DFT results

crystal, space group, theory, remark, result
triclinic C22H24O16Sm2, P-1, r²SCAN+rVV10, -, hole effective mass mh* at 2° from [100] 5.8 m_e; hole effective mass at 4° from the c* axis 26 m_e
monoclinic Rh3Co3Mo2, Pm, DFT (r2SCAN), "metallic, and in good metals electrons carry most of the heat", Pugh's ductility index (B/G) 2.08; longitudinal speed of sound 6.14 km s⁻¹; speed of sound (transverse waves) 3.32 km s⁻¹; average sound velocity 3.71 km s⁻¹; characteristic Debye temperature Θ 470 K; κ_min 1.3 W/m-K
Ra(OH)Br·2H2O, P4/nmm, r²SCAN+rVV10, -, electron effective mass m* 0.36 m_e
HfNiRhPd, Pmmm, DFT (r2SCAN), -, Hf 5d electron count per atom (filled states) 2.9; DOS-weighted average of E − EF over occupied Hf 5d states -3.09 eV; Ni 3d electron count per atom (filled states) 8.8; DOS-weighted average of E − EF over occupied Ni 3d states -1.68 eV; Rh 4d electron count per atom (filled states) 8.4; DOS-weighted average of E − EF over occupied Rh 4d states -2.62 eV
BaCoRhO6, P1, r²SCAN+U, -, magnetization M 0.00 μB per atom
cubic Ru6Sr4O18Cl, I23, DFT (r2SCAN), -, average volume of strontium atoms by Bader partitioning 17.1 Å3; average volume of ruthenium atoms by Bader partitioning 9.9 Å3; average volume of chlorine atoms by Bader partitioning 33.7 Å3; average volume of oxygen atoms by Bader partitioning 13.1 Å3
hexagonal CuNi4La, P-6m2, DFT (r2SCAN), -, average volume of lanthanum atoms by Bader partitioning 19.4 Å3; average volume of nickel atoms by Bader partitioning 13.3 Å3; average volume of copper atoms by Bader partitioning 12.4 Å3
trigonal OsAlBiO6, P312, DFT (r2SCAN), -, DOS(EF) 0.20 per eV per atom
orthorhombic GaCs2Sb2, Pnma, r²SCAN+rVV10, -, elastic stiffness constant C11 29.5 GPa; elastic stiffness constant C12 12.1 GPa; elastic stiffness constant C13 5.4 GPa; elastic stiffness constant C22 26.8 GPa; elastic stiffness constant C23 5.2 GPa; elastic stiffness constant C33 50.1 GPa
SrPdAl2, Cmcm, DFT (r2SCAN), -, plasma frequency 4.49 eV; √⟨v_F²⟩ 6.36 ×10⁵ m/s; ρ0λ product 16.5 ×10⁻¹⁶ Ω m²; smallest principal plasma frequency 3.59 eV; largest intraband plasma frequency 5.08 eV; product of resistivity and electron mean free path along the most favourable axis 13.5 ×10⁻¹⁶ Ω m²
monoclinic La3Ge2Si2, C2/m, DFT (r2SCAN), -, plasma frequency 2.99 eV; √⟨v_F²⟩ 5.06 ×10⁵ m/s; ρ0λ product 30.2 ×10⁻¹⁶ Ω m²; smallest principal plasma frequency 2.38 eV; largest intraband plasma frequency 3.49 eV; product of resistivity and electron mean free path along the most favourable axis 26.8 ×10⁻¹⁶ Ω m²
trigonal CrYbTeO6, P-31c, hybrid DFT (HSE06), -, largest sphere-integrated Cr moment magnitude 2.44 μ_B; largest sphere-integrated Yb moment magnitude 0.98 μ_B